1. tetragonal NdNiSb2 (neodymium nickel antimonide) (space group P4/nmm), (100) face, 4.3 Å film: MACE-MPA-0 (machine-learned potential) surface energy σ 0.69 J/m2
2. monoclinic BiLa4AsPTe (space group P2/m): r2SCAN mean separation ⟨d⟩ between phosphorus and its 6 closest neighbors 3.048 Å
3. tetragonal Ti2SiAsTe2 (space group P-4m2), free-standing 2D crystal, 1 layer: r2SCAN+D3(BJ) cleaving energy 0.51 J/m2
4. tetragonal BeH2 (beryllium hydride) (space group I-42d), (110) face, 5.6 Å film: mTASK (remark: doubtful) calculated band gap 8.42 eV
5. orthorhombic NbNiSi (niobium nickel silicide) (space group Pnma), (001) face, 10.5 Å film: PBEsol mean density of states in a window of roughly ±0.2 eV centred on E_F 0.791 states/eV per atom
6. orthorhombic Cs2Sb (cesium antimonide) (space group Pnma), (010) face, 9.5 Å film: HISS (remark: doubtful) E_vac − E_CBM 1.22 eV
7. trigonal Nb4Ta4CN3 (space group P3m1), neutral N vacancy defect (site 1 of 3), 48-atom cell, from the pure elements: r2SCAN+SOC (remark: doubtful: it includes the strain energy of another functional's geometry) energy of formation 2.85 eV
8. tetragonal Ti2Pt intermetallic (space group I4/mmm), (100) face, 7.8 Å film: HSE06 (remark: doubtful: it includes the strain energy of another functional's geometry) surface energy σ 2.46 J/m2
9. PtTe (space group R-3m), Ru substituting for Pt, 1 in 14: rVV10 (remark: doubtful) substitution energy 1.35 eV
10. CoPtNiSi3 (space group R3m): r2SCAN+rVV10 calculated band gap 0.00 eV
11. perovskite RuYO3, (001) face, 10.2 Å film: r2SCAN (remark: doubtful: a missing or small moment may come from starting with too little spin, or none) E_vac − E_F 3.92 eV
12. monoclinic Sc3Pd2Ge4 (scandium palladium germanide) (space group C2/m), neutral Pd vacancy defect, 27-atom cell: PBEsol mean density of states in a window of roughly ±0.4 eV centred on E_F 0.457 states/eV per atom
13. tetragonal Mo8Ru intermetallic (space group I4/mmm), neutral Mo vacancy defect (next to 8 Mo), 27-atom cell: r2SCAN average outward relaxation of the first-neighbor shell around the defect 0.005 Å, maximum host-atom displacement 0.024 Å
14. cubic pyrochlore calcium pyrotantalate, Re at the Ca position, 1 in 8: PBEsol cell spin magnetic moment 5 μB, highest spin moment of any atom 2.541 μB
15. V2MgO2F8, free-standing 2D crystal: HSE03 E_vac − E_CBM 5.83 eV
16. monoclinic SbSeO (space group C2): r2SCAN+D3(BJ) electron effective mass m* 0.49 mₑ
17. hexagonal Y2Zn6Ge3 (yttrium zinc germanide) (space group P-62m): PBEsol bulk modulus B 90 GPa
18. orthorhombic FeGeOS (space group P212121), (010) face, 3.6 Å film: PBEsol VBM depth below vacuum 4.59 eV
19. tetragonal FeAl2 intermetallic (space group P4/mmm), Zn at the Fe position, 1 in 8: r2SCAN (remark: doubtful: the cell isn't fully relaxed) mean density of states in a window of roughly ±0.4 eV centred on E_F 0.463 states/eV per atom, spin polarization near the Fermi level -10.99 %, cell spin magnetic moment 8.901 μB, highest spin moment of any atom 1.844 μB
20. monoclinic Ba2ThAg2Se5 (barium thorium silver selenide) (space group C2/m), (010) face, 8.7 Å film: r2SCAN VBM depth below vacuum 4.76 eV
21. monoclinic WMo2ReSe8 (tungsten molybdenum rhenium selenide) (space group Pm), free-standing 2D crystal, 1 layer: TM (remark: doubtful: it includes the strain energy of another functional's geometry) enthalpy of formation -0.50 eV per atom
22. monoclinic Pb3S2Se (space group Cm), neutral Se vacancy defect (site 2 of 2), 36-atom cell: r2SCAN average outward relaxation of the first-neighbor shell around the defect -0.122 Å, maximum host-atom displacement 0.564 Å
23. trigonal CdPb2STe2 (space group P-3m1), neutral Te-on-Cd antisite defect, 24-atom cell: HSE06 (remark: doubtful) cell spin magnetic moment 0.250 μB, highest spin moment of any atom 0.062 μB
24. orthorhombic FeZnSnO4 (iron zinc tin oxide) (space group Imma): r2SCAN mean density of states in a window of roughly ±0.4 eV centred on E_F 0.171 states/eV per atom, spin polarization near the Fermi level -89.63 %, highest spin moment of any atom 3.595 μB
25. Ta3W2Mo (space group P3m1), V substituting for Mo, 1 in 6: PBEsol mean density of states in a window of roughly ±0.4 eV centred on E_F 0.768 states/eV per atom
26. Mo2SSeTe2 (space group Cm), sheet, 1 layer: rVV10 enthalpy of formation -0.37 eV per atom
27. tetragonal La3ZnIn2 intermetallic (space group P4/mmm), (110) face, 10.6 Å film: r2SCAN+SOC (remark: doubtful: it includes the strain energy of another functional's geometry) surface energy σ 0.80 J/m2
28. Y2ZrAs3 (space group I4/mmm), (110) surface, 11.3 Å film: r2SCAN+D3(BJ) mean density of states in a window of roughly ±0.2 eV centred on E_F 0.278 states/eV per atom
29. PdNi2Zn3 (space group P4/mmm), (110) surface, 7.8 Å film: r2SCAN surface energy σ 1.74 J/m2
30. monoclinic Ca3Mg2Ag intermetallic (space group C2/m), neutral interstitial H, 36-atom cell, from the pure elements: r2SCAN+rVV10 energy of formation -0.49 eV
31. CaGa4 (space group I4/mmm), (100) surface, 6.5 Å film: BEEF-vdW (remark: doubtful: it includes the strain energy of another functional's geometry) surface energy σ 0.57 J/m2
32. Hf5Se6Te4, free-standing 2D crystal: HSE06 VBM depth below vacuum 5.25 eV